Relaxed structures from a DFT study of Si on Zr's site at the prismatic ⟨a⟩ edge dislocation in Zr (P63/mmc)

They can include metastable forms and reference structures, such as a clean host or a free molecule. Learned potentials proposed many of the starting structures, and made any amorphous part.

The defect in the dipole's cell (SiZr647), relaxed in PBEsol with the first 424 atoms held:
648
Lattice="42.8226 0 0 1.4974 33.2304 0 0 0 10.2462" pbc="T T T"
Zr 32.232 1.549 0.002
Zr 25.672 1.623 0.001
Zr 28.947 1.563 0.002
Zr 35.514 1.585 0.002
Zr 22.397 1.718 0.001
Zr 38.797 1.658 0.001
Zr 19.105 1.843 0.001
Zr 27.325 4.314 0.002
Zr 30.59 4.271 0.002
Zr 33.858 4.281 0.002
Zr 37.131 4.336 0.002
Zr 24.057 4.397 0.002
Zr 40.414 4.427 0.001
Zr 20.778 4.509 0.001
Zr 17.471 4.646 0.001
Zr 28.981 7.032 0.002
Zr 32.212 7.011 0.002
Zr 35.45 7.041 0.002
Zr 25.745 7.098 0.002
Zr 38.702 7.116 0.001
Zr 22.488 7.199 0.002
Zr 41.988 7.227 0.001
Zr 19.185 7.325 0.002
Zr 2.51 7.369 0
Zr 5.886 7.537 -0.001
Zr 15.815 7.493 0.002
Zr 9.193 7.571 0
Zr 12.492 7.559 0
Zr 27.467 9.833 0.002
Zr 30.615 9.784 0.002
Zr 33.768 9.786 0.002
Zr 36.917 9.84 0.002
Zr 24.33 9.92 0.002
Zr 40.05 9.937 0.001
Zr 21.213 10.041 0.002
Zr 43.151 10.082 0
Zr 18.153 10.219 0.001
Zr 3.355 10.304 0
Zr 6.324 10.525 0
Zr 15.158 10.459 0
Zr 9.267 10.57 -0.001
Zr 12.204 10.558 0.001
Zr 29.077 12.608 0.002
Zr 32.178 12.577 0.002
Zr 35.278 12.61 0.002
Zr 25.98 12.685 0.002
Zr 38.373 12.695 0.002
Zr 22.896 12.801 0.002
Zr 41.447 12.831 0.001
Zr 1.659 13.036 0
Zr 19.847 12.976 0.001
Zr 4.687 13.236 0
Zr 16.818 13.181 0.001
Zr 7.727 13.33 0
Zr 10.751 13.344 0
Zr 13.777 13.309 0.001
Zr 30.638 15.406 0.002
Zr 33.693 15.406 0.002
Zr 27.572 15.465 0.002
Zr 36.757 15.468 0.002
Zr 24.507 15.57 0.001
Zr 39.818 15.588 0.002
Zr 21.46 15.733 0.001
Zr 42.86 15.772 0.001
Zr 18.414 15.911 0.001
Zr 3.085 15.954 0
Zr 15.351 16.044 0
Zr 32.156 18.249 0.002
Zr 26.093 18.335 0.001
Zr 29.136 18.255 0.001
Zr 35.175 18.259 0.002
Zr 38.214 18.342 0.002
Zr 23.054 18.491 0.001
Zr 41.251 18.511 0.001
Zr 19.999 18.65 0.001
Zr 27.659 21.09 0.001
Zr 30.646 21.107 0.002
Zr 33.649 21.113 0.002
Zr 36.638 21.099 0.002
Zr 24.653 21.218 0.001
Zr 39.639 21.227 0.002
Zr 21.606 21.376 0
Zr 26.25 23.966 0.001
Zr 29.192 23.987 0.002
Zr 32.144 23.988 0.002
Zr 35.098 23.994 0.003
Zr 38.037 23.979 0.003
Zr 23.232 24.093 0
Zr 25.383 26.79 0
Zr 28.746 26.793 0
Zr 32.094 26.797 0.001
Zr 35.438 26.797 0.002
Zr 38.808 26.79 0.002
Zr 22.065 26.892 0
Zr 27.112 29.431 0.001
Zr 30.425 29.421 0.002
Zr 33.754 29.421 0.002
Zr 37.078 29.42 0.001
Zr 23.828 29.511 0.001
Zr 28.782 32.109 0.001
Zr 32.086 32.084 0.002
Zr 35.396 32.091 0.002
Zr 38.689 32.14 0.002
Zr 25.501 32.178 0.001
Zr 22.217 32.285 0.001
Zr 27.29 0.741 2.563
Zr 30.582 0.717 2.563
Zr 33.878 0.727 2.563
Zr 24.01 0.812 2.562
Zr 37.167 0.782 2.563
Zr 20.722 0.927 2.562
Zr 28.945 3.427 2.563
Zr 32.221 3.416 2.563
Zr 35.497 3.45 2.563
Zr 25.674 3.481 2.563
Zr 38.778 3.525 2.563
Zr 22.4 3.577 2.563
Zr 42.074 3.641 2.563
Zr 19.111 3.702 2.562
Zr 15.829 3.793 2.562
Zr 30.59 6.118 2.563
Zr 33.822 6.127 2.563
Zr 24.126 6.227 2.563
Zr 27.36 6.154 2.563
Zr 37.06 6.177 2.563
Zr 20.871 6.325 2.563
Zr 40.314 6.259 2.563
Zr 0.78 6.364 2.562
Zr 4.149 6.444 2.561
Zr 10.855 6.436 2.562
Zr 14.204 6.439 2.563
Zr 17.565 6.43 2.563
Zr 32.183 8.837 2.564
Zr 25.886 8.916 2.563
Zr 29.029 8.854 2.564
Zr 35.339 8.866 2.564
Zr 38.481 8.937 2.563
Zr 22.765 9.011 2.563
Zr 41.598 9.038 2.562
Zr 19.672 9.122 2.563
Zr 1.852 9.156 2.561
Zr 7.788 9.242 2.561
Zr 10.742 9.245 2.56
Zr 13.693 9.245 2.559
Zr 4.849 9.253 2.56
Zr 16.643 9.253 2.563
Zr 27.494 11.63 2.563
Zr 30.61 11.58 2.564
Zr 33.733 11.583 2.563
Zr 36.851 11.641 2.563
Zr 24.39 11.719 2.563
Zr 39.957 11.738 2.563
Zr 21.299 11.835 2.563
Zr 43.042 11.869 2.562
Zr 3.256 12.031 2.561
Zr 18.245 11.991 2.562
Zr 6.252 12.135 2.561
Zr 9.245 12.12 2.561
Zr 12.247 12.128 2.562
Zr 15.234 12.129 2.562
Zr 32.161 14.324 2.564
Zr 25.983 14.445 2.563
Zr 29.068 14.361 2.563
Zr 35.254 14.362 2.564
Zr 38.341 14.453 2.564
Zr 22.905 14.56 2.562
Zr 41.419 14.58 2.563
Zr 19.847 14.716 2.562
Zr 1.649 14.751 2.562
Zr 4.686 14.91 2.562
Zr 16.806 14.877 2.562
Zr 13.764 14.97 2.562
Zr 30.622 17.101 2.563
Zr 33.682 17.101 2.564
Zr 27.554 17.172 2.563
Zr 36.75 17.173 2.564
Zr 24.488 17.296 2.563
Zr 39.817 17.304 2.563
Zr 21.44 17.472 2.562
Zr 42.862 17.494 2.562
Zr 18.396 17.64 2.562
Zr 29.122 19.912 2.563
Zr 32.146 19.887 2.563
Zr 35.17 19.91 2.563
Zr 26.08 20.024 2.562
Zr 38.212 20.021 2.564
Zr 23.052 20.226 2.562
Zr 41.238 20.234 2.563
Zr 20.008 20.408 2.561
Zr 27.732 22.744 2.562
Zr 30.681 22.669 2.563
Zr 33.617 22.665 2.564
Zr 36.563 22.726 2.563
Zr 24.744 22.982 2.562
Zr 39.538 22.972 2.564
Zr 21.695 23.168 2.561
Zr 27.134 25.717 2.561
Zr 30.45 25.669 2.563
Zr 33.748 25.666 2.564
Zr 37.06 25.709 2.564
Zr 23.76 25.888 2.561
Zr 28.781 28.512 2.563
Zr 32.09 28.497 2.563
Zr 35.4 28.51 2.563
Zr 25.473 28.568 2.562
Zr 38.716 28.563 2.563
Zr 22.161 28.705 2.562
Zr 30.427 31.237 2.563
Zr 33.737 31.235 2.563
Zr 27.125 31.271 2.563
Zr 37.046 31.26 2.563
Zr 23.836 31.37 2.562
Zr 32.232 1.549 5.125
Zr 25.672 1.623 5.125
Zr 28.947 1.563 5.125
Zr 35.515 1.585 5.125
Zr 22.397 1.718 5.124
Zr 38.797 1.658 5.125
Zr 19.105 1.843 5.124
Zr 27.325 4.314 5.125
Zr 30.59 4.271 5.125
Zr 33.857 4.28 5.125
Zr 37.131 4.336 5.125
Zr 24.057 4.397 5.125
Zr 40.414 4.427 5.124
Zr 20.778 4.509 5.124
Zr 17.471 4.646 5.124
Zr 28.981 7.032 5.125
Zr 32.212 7.011 5.125
Zr 35.45 7.041 5.125
Zr 25.745 7.098 5.125
Zr 38.702 7.116 5.125
Zr 22.489 7.199 5.125
Zr 41.988 7.227 5.124
Zr 19.185 7.325 5.125
Zr 2.51 7.369 5.123
Zr 5.886 7.537 5.122
Zr 15.815 7.493 5.125
Zr 9.193 7.571 5.123
Zr 12.492 7.559 5.123
Zr 27.467 9.833 5.125
Zr 30.615 9.784 5.125
Zr 33.768 9.786 5.125
Zr 36.917 9.84 5.125
Zr 24.33 9.92 5.125
Zr 40.05 9.937 5.124
Zr 21.213 10.041 5.125
Zr 43.151 10.082 5.123
Zr 18.153 10.219 5.124
Zr 3.355 10.304 5.123
Zr 6.324 10.525 5.123
Zr 15.158 10.459 5.123
Zr 9.267 10.57 5.123
Zr 12.204 10.558 5.124
Zr 29.077 12.608 5.125
Zr 32.178 12.577 5.125
Zr 35.278 12.609 5.125
Zr 25.98 12.685 5.125
Zr 38.373 12.694 5.125
Zr 22.896 12.801 5.125
Zr 41.447 12.831 5.124
Zr 1.659 13.036 5.123
Zr 19.847 12.975 5.125
Zr 4.687 13.236 5.123
Zr 16.818 13.181 5.124
Zr 7.727 13.33 5.123
Zr 10.75 13.344 5.123
Zr 13.776 13.309 5.124
Zr 30.638 15.406 5.125
Zr 33.693 15.406 5.125
Zr 27.572 15.465 5.125
Zr 36.757 15.468 5.125
Zr 24.507 15.57 5.124
Zr 39.818 15.588 5.125
Zr 21.46 15.733 5.124
Zr 42.86 15.772 5.124
Zr 18.414 15.911 5.124
Zr 3.085 15.954 5.123
Zr 15.351 16.044 5.124
Zr 32.156 18.248 5.125
Zr 26.093 18.335 5.124
Zr 29.136 18.255 5.125
Zr 35.175 18.259 5.125
Zr 38.214 18.342 5.125
Zr 23.054 18.491 5.124
Zr 41.251 18.511 5.124
Zr 19.999 18.65 5.124
Zr 27.658 21.09 5.124
Zr 30.646 21.107 5.125
Zr 33.649 21.112 5.125
Zr 36.638 21.099 5.125
Zr 24.653 21.218 5.124
Zr 39.639 21.227 5.125
Zr 21.606 21.376 5.123
Zr 26.25 23.966 5.124
Zr 29.192 23.987 5.125
Zr 32.144 23.988 5.126
Zr 35.098 23.993 5.126
Zr 38.036 23.979 5.126
Zr 23.232 24.093 5.123
Zr 25.383 26.79 5.123
Zr 28.746 26.793 5.123
Zr 32.094 26.797 5.125
Zr 35.438 26.797 5.125
Zr 38.808 26.79 5.125
Zr 22.065 26.892 5.123
Zr 27.111 29.431 5.124
Zr 30.425 29.421 5.125
Zr 33.754 29.421 5.125
Zr 37.078 29.42 5.124
Zr 23.828 29.511 5.124
Zr 28.782 32.109 5.125
Zr 32.086 32.084 5.125
Zr 35.396 32.091 5.125
Zr 38.689 32.14 5.125
Zr 25.501 32.178 5.124
Zr 22.217 32.285 5.124
Zr 27.29 0.741 7.686
Zr 30.582 0.717 7.686
Zr 33.878 0.727 7.686
Zr 24.01 0.812 7.685
Zr 37.167 0.782 7.686
Zr 20.722 0.927 7.685
Zr 28.945 3.427 7.686
Zr 32.221 3.416 7.686
Zr 35.497 3.45 7.686
Zr 25.674 3.481 7.686
Zr 38.778 3.526 7.686
Zr 22.4 3.577 7.686
Zr 42.074 3.641 7.686
Zr 19.111 3.702 7.685
Zr 15.829 3.793 7.685
Zr 30.59 6.118 7.686
Zr 33.822 6.127 7.686
Zr 24.126 6.227 7.686
Zr 27.36 6.154 7.686
Zr 37.06 6.177 7.686
Zr 20.871 6.325 7.686
Zr 40.314 6.259 7.686
Zr 0.78 6.364 7.685
Zr 4.149 6.444 7.684
Zr 10.855 6.436 7.685
Zr 14.203 6.439 7.686
Zr 17.565 6.43 7.686
Zr 32.183 8.837 7.687
Zr 25.886 8.916 7.686
Zr 29.029 8.854 7.687
Zr 35.339 8.866 7.687
Zr 38.481 8.937 7.686
Zr 22.765 9.011 7.686
Zr 41.598 9.038 7.685
Zr 19.672 9.122 7.686
Zr 1.852 9.156 7.684
Zr 7.788 9.242 7.684
Zr 10.742 9.245 7.683
Zr 13.693 9.245 7.682
Zr 4.849 9.253 7.683
Zr 16.643 9.253 7.686
Zr 27.495 11.63 7.686
Zr 30.61 11.58 7.687
Zr 33.733 11.583 7.687
Zr 36.851 11.641 7.686
Zr 24.39 11.719 7.686
Zr 39.957 11.738 7.686
Zr 21.299 11.835 7.686
Zr 43.042 11.869 7.685
Zr 3.256 12.031 7.684
Zr 18.245 11.991 7.685
Zr 6.252 12.135 7.684
Zr 9.245 12.12 7.684
Zr 12.247 12.129 7.685
Zr 15.234 12.129 7.685
Zr 32.161 14.324 7.687
Zr 25.983 14.445 7.686
Zr 29.068 14.36 7.687
Zr 35.254 14.362 7.687
Zr 38.341 14.453 7.687
Zr 22.905 14.56 7.686
Zr 41.419 14.58 7.686
Zr 19.847 14.716 7.685
Zr 1.649 14.751 7.685
Zr 4.686 14.91 7.685
Zr 16.806 14.877 7.685
Zr 13.764 14.969 7.685
Zr 30.622 17.101 7.686
Zr 33.682 17.101 7.687
Zr 27.554 17.172 7.686
Zr 36.75 17.173 7.687
Zr 24.488 17.296 7.686
Zr 39.817 17.304 7.686
Zr 21.44 17.472 7.685
Zr 42.862 17.494 7.685
Zr 18.396 17.64 7.685
Zr 29.122 19.912 7.686
Zr 32.146 19.887 7.686
Zr 35.17 19.909 7.687
Zr 26.08 20.024 7.685
Zr 38.212 20.021 7.687
Zr 23.052 20.226 7.685
Zr 41.238 20.234 7.686
Zr 20.008 20.408 7.684
Zr 27.732 22.744 7.686
Zr 30.681 22.669 7.686
Zr 33.617 22.665 7.686
Zr 36.563 22.726 7.686
Zr 24.745 22.982 7.685
Zr 39.538 22.973 7.687
Zr 21.695 23.168 7.684
Zr 27.134 25.717 7.684
Zr 30.45 25.669 7.686
Zr 33.748 25.666 7.687
Zr 37.06 25.709 7.687
Zr 23.76 25.888 7.684
Zr 28.781 28.512 7.686
Zr 32.09 28.497 7.686
Zr 35.4 28.51 7.686
Zr 25.473 28.568 7.685
Zr 38.716 28.563 7.686
Zr 22.161 28.705 7.685
Zr 30.427 31.237 7.686
Zr 33.737 31.235 7.686
Zr 27.125 31.271 7.686
Zr 37.046 31.26 7.686
Zr 23.836 31.37 7.685
Zr 42.099 1.77 0.001
Zr 2.607 1.89 0.001
Zr 5.906 1.971 0.001
Zr 9.199 1.991 0.001
Zr 12.502 1.976 0
Zr 15.812 1.951 0.001
Zr 0.901 4.546 0.001
Zr 4.236 4.678 0.001
Zr 7.544 4.727 0
Zr 10.848 4.731 0
Zr 14.155 4.708 0.001
Zr 6.152 16.076 0.001
Zr 9.221 16.133 0
Zr 12.284 16.125 0.001
Zr 1.487 18.682 0.001
Zr 4.573 18.812 0
Zr 16.922 18.774 0.001
Zr 7.652 18.877 0
Zr 10.75 18.903 0
Zr 13.832 18.873 0.001
Zr 42.684 21.388 0.001
Zr 2.955 21.521 0.001
Zr 18.521 21.495 0
Zr 6.079 21.635 0.001
Zr 9.182 21.634 0.001
Zr 15.416 21.597 0
Zr 12.287 21.675 0.001
Zr 41.051 24.098 0.002
Zr 1.32 24.209 0.001
Zr 20.142 24.204 0
Zr 4.446 24.315 0.001
Zr 17.024 24.299 0
Zr 7.583 24.407 0.002
Zr 10.737 24.427 0.002
Zr 13.882 24.375 0.001
Zr 42.179 26.887 0.002
Zr 2.653 26.988 0.001
Zr 18.792 26.992 0
Zr 5.906 27.052 0.001
Zr 9.116 27.106 0
Zr 12.314 27.091 0.001
Zr 15.544 27.066 0.001
Zr 40.378 29.475 0.001
Zr 20.538 29.635 0.001
Zr 43.689 29.612 0.001
Zr 4.146 29.727 0.001
Zr 17.266 29.737 0.001
Zr 7.469 29.769 0.001
Zr 10.69 29.793 0.002
Zr 14.011 29.803 0
Zr 41.98 32.234 0.002
Zr 2.476 32.373 0.001
Zr 5.793 32.433 0.001
Zr 18.933 32.406 0.001
Zr 9.066 32.489 0.001
Zr 12.339 32.48 0.001
Zr 15.651 32.489 0.001
Zr 9.152 23.406 2.539
Zr 5.781 28.925 2.542
Zr 12.375 28.974 2.539
Zr 40.463 0.886 2.563
Zr 0.956 1.021 2.563
Zr 17.439 1.04 2.562
Zr 4.264 1.084 2.561
Zr 7.548 1.116 2.566
Zr 10.843 1.123 2.561
Zr 14.161 1.118 2.563
Zr 2.573 3.763 2.563
Zr 5.872 3.8 2.563
Zr 9.189 3.796 2.563
Zr 12.511 3.801 2.562
Zr 7.513 6.43 2.563
Zr 7.721 14.976 2.562
Zr 10.741 14.982 2.562
Zr 3.087 17.678 2.562
Zr 6.146 17.774 2.562
Zr 9.209 17.822 2.56
Zr 12.267 17.816 2.563
Zr 15.33 17.762 2.563
Zr 1.465 20.442 2.564
Zr 16.921 20.541 2.563
Zr 4.546 20.579 2.561
Zr 7.631 20.614 2.561
Zr 10.735 20.637 2.56
Zr 13.823 20.636 2.56
Zr 42.586 23.186 2.564
Zr 2.882 23.33 2.567
Zr 18.576 23.298 2.562
Zr 6.033 23.442 2.577
Zr 15.432 23.401 2.566
Zr 12.271 23.478 2.575
Zr 40.454 25.892 2.564
Zr 20.442 26.015 2.561
Zr 43.799 26.025 2.56
Zr 4.277 26.148 2.572
Zr 17.17 26.118 2.56
Zr 7.559 26.248 2.627
Zr 13.908 26.207 2.573
Zr 10.633 26.269 2.635
Zr 42.048 28.704 2.563
Zr 2.512 28.827 2.561
Zr 18.884 28.819 2.562
Zr 9.077 28.888 2.614
Zr 15.627 28.91 2.561
Zr 40.347 31.346 2.564
Zr 20.544 31.496 2.562
Zr 43.661 31.488 2.56
Zr 4.128 31.596 2.56
Zr 7.435 31.614 2.571
Zr 10.696 31.637 2.573
Zr 17.273 31.599 2.56
Zr 14.006 31.668 2.559
Zr 42.1 1.766 5.124
Zr 2.61 1.884 5.124
Zr 15.811 1.948 5.124
Zr 5.905 1.956 5.124
Zr 9.199 1.974 5.123
Zr 12.497 1.97 5.123
Zr 0.902 4.543 5.124
Zr 4.236 4.675 5.123
Zr 7.544 4.719 5.123
Zr 10.847 4.728 5.123
Zr 14.154 4.705 5.123
Zr 6.153 16.081 5.123
Zr 9.221 16.139 5.123
Zr 12.283 16.129 5.123
Zr 1.49 18.685 5.123
Zr 4.577 18.819 5.123
Zr 16.919 18.777 5.124
Zr 7.659 18.888 5.123
Zr 10.742 18.914 5.124
Zr 13.828 18.88 5.124
Zr 42.69 21.394 5.125
Zr 2.97 21.531 5.124
Zr 18.514 21.5 5.123
Zr 6.089 21.633 5.124
Zr 15.401 21.603 5.123
Zr 9.182 21.676 5.124
Zr 12.278 21.671 5.124
Zr 41.051 24.099 5.125
Zr 1.327 24.221 5.125
Zr 20.14 24.205 5.123
Zr 4.471 24.341 5.124
Zr 17.014 24.309 5.123
Zr 13.849 24.396 5.124
Zr 7.672 24.481 5.125
Zr 10.648 24.495 5.124
Zr 42.183 26.885 5.125
Zr 2.645 26.997 5.124
Zr 18.79 26.991 5.123
Zr 5.993 27.089 5.123
Si 9.098 27.131 5.124
Zr 12.22 27.134 5.124
Zr 15.549 27.074 5.124
Zr 40.38 29.474 5.124
Zr 20.536 29.635 5.123
Zr 43.695 29.616 5.124
Zr 4.18 29.708 5.124
Zr 7.486 29.672 5.123
Zr 10.672 29.688 5.124
Zr 17.259 29.741 5.124
Zr 13.974 29.784 5.124
Zr 41.985 32.233 5.125
Zr 2.48 32.358 5.124
Zr 5.789 32.425 5.123
Zr 18.928 32.405 5.124
Zr 9.062 32.457 5.124
Zr 12.342 32.473 5.123
Zr 15.646 32.474 5.124
Zr 7.557 26.25 7.621
Zr 10.631 26.27 7.61
Zr 9.077 28.889 7.633
Zr 40.463 0.886 7.686
Zr 0.956 1.021 7.684
Zr 17.439 1.04 7.685
Zr 4.264 1.083 7.686
Zr 7.548 1.116 7.681
Zr 10.843 1.122 7.686
Zr 14.161 1.118 7.684
Zr 2.573 3.763 7.685
Zr 5.872 3.8 7.684
Zr 9.189 3.796 7.684
Zr 12.511 3.801 7.685
Zr 7.513 6.43 7.683
Zr 7.721 14.976 7.685
Zr 10.741 14.982 7.684
Zr 3.087 17.678 7.684
Zr 6.145 17.774 7.685
Zr 9.209 17.822 7.687
Zr 12.267 17.816 7.685
Zr 15.33 17.763 7.684
Zr 1.465 20.442 7.684
Zr 16.921 20.542 7.683
Zr 4.546 20.579 7.687
Zr 7.631 20.615 7.687
Zr 10.735 20.637 7.687
Zr 13.823 20.636 7.687
Zr 42.586 23.187 7.685
Zr 2.882 23.331 7.681
Zr 18.576 23.298 7.683
Zr 6.032 23.442 7.671
Zr 9.152 23.407 7.71
Zr 15.432 23.401 7.68
Zr 12.271 23.478 7.672
Zr 40.454 25.892 7.687
Zr 20.442 26.015 7.684
Zr 43.799 26.025 7.688
Zr 4.278 26.148 7.676
Zr 17.17 26.118 7.686
Zr 13.908 26.208 7.674
Zr 42.048 28.704 7.686
Zr 2.512 28.828 7.687
Zr 18.884 28.819 7.684
Zr 5.78 28.925 7.705
Zr 15.627 28.91 7.685
Zr 12.374 28.973 7.707
Zr 40.347 31.346 7.686
Zr 20.544 31.496 7.685
Zr 43.661 31.488 7.688
Zr 4.128 31.596 7.688
Zr 7.435 31.614 7.676
Zr 10.696 31.636 7.674
Zr 17.273 31.599 7.688
Zr 14.007 31.668 7.687

The defect in the perfect supercell (SiZr255), relaxed in PBEsol with the first 38 atoms held:
256
Lattice="25.4644 0 0 12.7322 22.0528 0 0 0 10.2462" pbc="T T T"
Zr 12.732 1.838 0
Zr 12.732 7.351 0
Zr 11.141 10.108 0
Zr 14.324 10.108 0
Zr 19.098 12.864 0
Zr 31.83 12.864 0
Zr 23.873 15.621 0
Zr 27.056 15.621 0
Zr 25.464 18.377 0
Zr 12.732 3.676 2.562
Zr 12.732 9.189 2.562
Zr 7.958 11.945 2.562
Zr 17.507 11.945 2.562
Zr 22.281 14.702 2.562
Zr 25.464 14.702 2.562
Zr 28.648 14.702 2.562
Zr 23.873 17.459 2.562
Zr 27.056 17.459 2.562
Zr 25.464 20.215 2.562
Zr 12.732 1.838 5.123
Zr 12.732 7.351 5.123
Zr 11.141 10.108 5.123
Zr 14.324 10.108 5.123
Zr 19.098 12.864 5.123
Zr 31.83 12.864 5.123
Zr 23.873 15.621 5.123
Zr 27.056 15.621 5.123
Zr 25.464 18.377 5.123
Zr 12.732 3.676 7.685
Zr 12.732 9.189 7.685
Zr 7.958 11.945 7.685
Zr 17.507 11.945 7.685
Zr 22.281 14.702 7.685
Zr 25.464 14.702 7.685
Zr 28.648 14.702 7.685
Zr 23.873 17.459 7.685
Zr 27.056 17.459 7.685
Zr 25.464 20.215 7.685
Zr 6.334 1.844 0
Zr 9.53 1.838 0.001
Zr 15.935 1.839 0
Zr 19.131 1.845 -0.001
Si 25.464 1.837 0
Zr 3.058 1.865 0.003
Zr 23.913 4.47 0
Zr 27.016 4.469 0.003
Zr 4.753 4.583 0
Zr 7.949 4.597 0
Zr 11.139 4.592 0
Zr 14.326 4.592 0
Zr 17.517 4.598 0
Zr 20.712 4.582 0
Zr 6.364 7.343 0
Zr 9.546 7.349 0.001
Zr 15.918 7.35 0
Zr 19.101 7.343 0
Zr 22.293 7.319 0.001
Zr 25.465 7.3 0
Zr 28.636 7.32 0
Zr 7.955 10.108 0.001
Zr 17.511 10.107 0
Zr 20.7 10.091 0
Zr 23.876 10.09 0
Zr 27.053 10.09 0
Zr 30.229 10.091 0.001
Zr 9.549 12.868 0
Zr 12.733 12.868 0
Zr 15.917 12.867 0
Zr 22.283 12.859 0
Zr 25.464 12.859 0
Zr 28.647 12.86 0.001
Zr 11.149 15.628 0
Zr 14.319 15.627 0
Zr 17.497 15.638 0
Zr 20.686 15.624 0
Zr 30.244 15.626 0
Zr 33.433 15.637 0
Zr 12.733 18.403 -0.001
Zr 15.893 18.404 0.001
Zr 19.084 18.389 0
Zr 22.277 18.38 0
Zr 28.653 18.381 0
Zr 31.846 18.39 0
Zr 35.036 18.402 -0.001
Zr 20.673 21.141 0
Zr 23.868 21.135 0
Zr 27.062 21.136 0
Zr 30.257 21.142 0.001
Zr 14.234 21.232 -0.001
Zr 17.463 21.159 0.001
Zr 20.733 0.933 2.548
Zr 1.514 0.961 2.491
Zr 23.948 0.961 2.487
Zr 25.46 3.587 2.493
Zr 35.047 20.245 2.548
Zr 4.731 0.932 2.551
Zr 7.938 0.919 2.563
Zr 11.133 0.919 2.562
Zr 14.329 0.919 2.561
Zr 17.525 0.919 2.563
Zr 3.212 3.693 2.589
Zr 6.38 3.681 2.563
Zr 9.552 3.677 2.561
Zr 15.912 3.677 2.56
Zr 19.084 3.681 2.563
Zr 22.248 3.696 2.588
Zr 4.786 6.442 2.562
Zr 7.962 6.435 2.565
Zr 11.14 6.432 2.561
Zr 14.322 6.432 2.561
Zr 17.5 6.436 2.564
Zr 20.676 6.441 2.563
Zr 23.881 6.388 2.55
Zr 27.046 6.387 2.551
Zr 6.369 9.191 2.562
Zr 9.549 9.189 2.561
Zr 15.914 9.189 2.561
Zr 19.095 9.191 2.56
Zr 22.289 9.171 2.564
Zr 25.463 9.167 2.557
Zr 28.637 9.172 2.563
Zr 11.14 11.944 2.561
Zr 14.324 11.944 2.561
Zr 20.692 11.94 2.561
Zr 23.874 11.935 2.561
Zr 27.053 11.936 2.56
Zr 30.235 11.939 2.562
Zr 9.549 14.698 2.56
Zr 12.732 14.695 2.564
Zr 15.916 14.697 2.56
Zr 19.095 14.706 2.561
Zr 31.834 14.706 2.561
Zr 11.138 17.443 2.562
Zr 14.326 17.442 2.563
Zr 17.495 17.474 2.563
Zr 20.681 17.464 2.561
Zr 30.246 17.465 2.561
Zr 33.431 17.474 2.563
Zr 12.733 20.177 2.587
Zr 15.88 20.244 2.55
Zr 19.078 20.225 2.557
Zr 22.271 20.217 2.56
Zr 28.656 20.218 2.561
Zr 31.848 20.226 2.558
Zr 3.155 1.822 5.125
Zr 6.335 1.836 5.123
Zr 9.536 1.838 5.124
Zr 15.929 1.839 5.123
Zr 19.13 1.837 5.122
Zr 22.311 1.824 5.121
Zr 25.464 1.838 5.123
Zr 4.789 4.603 5.122
Zr 7.961 4.592 5.123
Zr 11.141 4.592 5.124
Zr 14.324 4.593 5.123
Zr 17.504 4.593 5.123
Zr 20.675 4.604 5.124
Zr 23.901 4.579 5.123
Zr 27.028 4.577 5.126
Zr 22.298 7.325 5.124
Zr 25.464 7.339 5.123
Zr 28.631 7.325 5.123
Zr 6.365 7.356 5.123
Zr 9.551 7.352 5.123
Zr 15.913 7.353 5.123
Zr 19.099 7.357 5.123
Zr 7.956 10.109 5.124
Zr 17.509 10.109 5.123
Zr 20.697 10.097 5.123
Zr 23.878 10.103 5.124
Zr 27.051 10.105 5.123
Zr 30.233 10.096 5.124
Zr 9.548 12.866 5.123
Zr 12.733 12.862 5.123
Zr 15.918 12.865 5.123
Zr 22.282 12.862 5.123
Zr 25.464 12.866 5.124
Zr 28.647 12.862 5.123
Zr 11.138 15.619 5.123
Zr 14.329 15.619 5.123
Zr 17.501 15.632 5.123
Zr 20.688 15.623 5.123
Zr 30.242 15.624 5.123
Zr 33.43 15.632 5.122
Zr 12.733 18.36 5.123
Zr 15.901 18.405 5.123
Zr 19.097 18.384 5.123
Zr 22.282 18.377 5.124
Zr 28.647 18.377 5.123
Zr 31.833 18.385 5.123
Zr 35.028 18.405 5.122
Zr 17.496 21.14 5.123
Zr 20.684 21.131 5.123
Zr 23.87 21.134 5.123
Zr 27.06 21.135 5.123
Zr 30.246 21.132 5.124
Zr 33.435 21.142 5.123
Zr 14.324 21.167 5.123
Zr 36.607 21.166 5.122
Zr 4.73 0.933 7.697
Zr 7.938 0.919 7.683
Zr 11.133 0.919 7.686
Zr 14.329 0.92 7.685
Zr 17.524 0.919 7.683
Zr 20.731 0.934 7.695
Zr 3.216 3.695 7.659
Zr 6.38 3.681 7.683
Zr 9.552 3.677 7.687
Zr 15.911 3.678 7.686
Zr 19.082 3.681 7.684
Zr 22.249 3.694 7.658
Zr 4.786 6.442 7.683
Zr 7.962 6.435 7.681
Zr 11.14 6.432 7.685
Zr 14.322 6.432 7.685
Zr 17.5 6.436 7.682
Zr 20.676 6.441 7.684
Zr 23.881 6.388 7.697
Zr 27.046 6.387 7.697
Zr 6.368 9.19 7.687
Zr 9.549 9.189 7.686
Zr 15.914 9.189 7.685
Zr 19.095 9.191 7.686
Zr 22.289 9.171 7.684
Zr 25.464 9.167 7.689
Zr 28.637 9.171 7.683
Zr 11.14 11.944 7.685
Zr 14.324 11.944 7.685
Zr 20.692 11.94 7.685
Zr 23.873 11.935 7.686
Zr 27.053 11.936 7.686
Zr 30.236 11.939 7.686
Zr 9.549 14.697 7.686
Zr 12.732 14.694 7.682
Zr 15.916 14.698 7.686
Zr 19.094 14.707 7.685
Zr 31.834 14.706 7.685
Zr 11.137 17.442 7.683
Zr 14.325 17.442 7.683
Zr 17.495 17.475 7.684
Zr 20.681 17.464 7.686
Zr 30.246 17.465 7.686
Zr 33.431 17.473 7.683
Zr 12.732 20.178 7.657
Zr 15.88 20.246 7.697
Zr 19.079 20.226 7.689
Zr 22.271 20.218 7.686
Zr 28.657 20.218 7.686
Zr 31.849 20.226 7.689
Zr 35.046 20.243 7.695
Zr 1.517 0.965 7.755
Zr 23.948 0.962 7.756
Zr 25.464 3.588 7.755
Zr 22.409 1.867 10.243
Zr 33.466 21.16 10.245
Zr 36.693 21.228 10.244
